r2SCAN0 run on anhydrite (CaSO4) in Cmcm finished: magnetic moment = 0.0 μB per atom
DFT (r2SCAN) run on Lu11Y12PdO24(O2)12 in Cm finished: magnetic moment = 0.0 μB per atom
DFT (r2SCAN) run on Ir-Be-Ga compound Ir4BeGa3 in P4/mmm finished: magnetic moment = 0.0 μB per atom
DFT (r2SCAN) run on Ba2BiF2 in I4/mmm finished: magnetic moment = 0.0 μB per atom
r2SCAN+rVV10 run on strontium hafnium sulfide Sr2HfS4 in Pbam finished: magnetic moment = 0.0 μB per atom
DFT (r2SCAN) run on Ce-Ni-Zn compound CeNi2Zn in P6_3/mmc finished: magnetic moment = 0.0 μB per atom
DFT (r2SCAN) run on tantalum aluminum carbide Ta5Al3C in P6_3/mcm finished: magnetic moment = 0.0 μB per atom
HSE06+D3 run on ordered CuTe0.5Se1.5 in P2_1 finished: magnetic moment = 0.0 μB per atom
hybrid DFT (HSE06) run on BaSrSiS4 in Pnma finished: magnetic moment = 0.0 μB per atom
DFT (r2SCAN) run on Nb-Rh-Zn compound Nb8Rh23Zn in P4/mmm finished: magnetic moment = 0.0 μB per atom
hybrid DFT (HSE06) run on BaAu2SiSe4 in I222 finished: magnetic moment = 0.0 μB per atom
hybrid DFT (HSE06) run on bismuth vanadium oxide Bi24V2O41 in P222 finished: magnetic moment = 0.0 μB per atom
DFT-PBEsol run on yttrium hafnium nitride Y2Hf2N3 in R-3m finished: magnetic moment = 0.0 μB per atom
DFT (r2SCAN) run on Tl3HCl4 in Pmn2_1 finished: magnetic moment = 0.0 μB per atom
r2SCAN+rVV10 run on In24RhAs7Se24 in Cm finished: magnetic moment = 0.0 μB per atom
DFT (r2SCAN) run on Ta3NbS6 in P6322 finished: magnetic moment = 0.0 μB per atom
DFT (r2SCAN) run on strontium ytterbium tantalum oxide Sr2YbTaO6 in P2_1/c (remark: the magnetic order is undecided) finished: magnetic moment = 0.0 μB per atom
DFT (r2SCAN) run on potassium barium bismuth oxide K2BaBi3O9 in P-3m1 finished: magnetic moment = 0.0 μB per atom
r2SCAN+U run on Co5Fe3(PO4)6 in P-1 finished: magnetic moment = 0.0 μB per atom
DFT (r2SCAN) run on cesium dysprosium oxide CsDyO2 in P6_3/mmc (remark: 4f moments left out) finished: magnetic moment = 0.0 μB per atom
r2SCAN+rVV10 run on Cu2CdGeTe2S2 in Fmm2 finished: magnetic moment = 0.0 μB per atom
DFT (r2SCAN) run on terbium iron gallium germanide Tb4FeGa6Ge6 in Im-3m (remark: 4f moments left out) finished: magnetic moment = 0.0 μB per atom
r2SCAN+rVV10 run on Ca2AlO3Cl in P4/nmm finished: magnetic moment = 0.0 μB per atom
DFT (r2SCAN) run on A15 Nb3Os in Pm-3n finished: magnetic moment = 0.0 μB per atom